Calculated properties

1. ordered Hf$_{0.25}$Ti$_{0.75}$Si (Pmc2$_1$), point defect v$_\text{Si}^{0}$ (next to 2 Hf, 2 Si and 5 Ti), cell size N$_{atoms}$ = 32: r2SCAN meta-GGA average outward breathing displacement of the defect's nearest neighbours -0.019 angstrom, largest host-atom relaxation distance 0.162 angstrom
2. titanium gallium nitride Ti$_2$GaN (R3m), (11$\bar{2}$0) surface, thickness t = 7.4 Å: HISS work function Φ 3.18 eV
3. ordered Bi$_2$Mo$_{0.5}$W$_{0.5}$O$_6$ (C2): DFT-LDA (remark: doubtful: it includes the strain energy of another functional's geometry) E$_f$ -1.99 eV atom⁻¹
4. intermetallic Sc$_4$Pd$_3$Zn (P4/mmm), point defect v$_\text{Sc}^{0}$ (next to 8 Pd and 6 Sc), cell size N$_{atoms}$ = 32: PBEsol+DMFT maximum dynamically screened moment of a d shell in the paramagnetic state 0.017 μ_B, max. instantaneous d moment 0.734 μ_B
5. MgLaPt (P4/nmm), Cd substituting for Mg, 1 in 8: TM (remark: doubtful: it includes the strain energy of another functional's geometry) substitution energy 0.00 eV
6. intermetallic Fe$_2$RhAu (I4/mmm), (100) surface, thickness t = 5.7 Å: GGA-PBEsol work function Φ 4.88 eV
7. calcium tin selenide Ca$_3$SnSe$_4$ (P4/mmm), (110) surface, thickness t = 14.7 Å: GGA-PBEsol EA 3.16 eV
8. intermetallic Ca$_3$Ag$_2$Zn$_7$ (R$\bar{3}$m): GGA-PBEsol compression modulus 65 GPa
9. intermetallic Pd$_5$Au (C2/m), (100) surface, thickness t = 6.8 Å: EAM (force field) E$_{surf}$ 1.40 J m-2
10. Cu$_3$SbSe$_4$ (Pmn2$_1$), point defect P$_\text{Se}$ (site 1 of 3), 1-in-16 replacement: PET-OMAD-S (machine-learned potential) substitution energy 0.52 eV
11. beryllium zinc telluride BeZn$_3$Te$_4$ (P3m1): HSE06 hybrid DFT calculated maximum gap around the Fermi energy 2.537 eV, calculated HOMO-LUMO energy gap ΔE$_{HL}$ 2.537 eV
12. calcium tellurate (I4$_1$/a), point defect Ca$_\text{i}^{0}$, cell size N$_{atoms}$ = 24: DFT-LDA calculated maximum gap around the Fermi energy 1.908 eV, calculated HOMO-LUMO energy gap ΔE$_{HL}$ 1.908 eV